Calculated properties

Task: estimate the HSE06 hybrid DFT result for an added Al atom (bonded to 5 O at 1.81 to 1.88 Å; 2.0 Å into the orthorhombic Hf0.5Zr0.5O2 from the interface) at an O vacancy with 2 Al in place of Zr and Hf beside it (charge -2; 0.8 Å into the orthorhombic Hf0.5Zr0.5O2 from the interface) in a stack of o-phase Hf$_{0.5}$Zr$_{0.5}$O$_{2}$(100) on an amorphous SiO$_{2}$ layer (remark: one small model of the interface; the alloy is an ordered stand-in; includes a wider rearrangement of the stack; atoms move off their sites).
Answer: aluminum partial atomic charge (IAO scheme, ground state) 1.22 e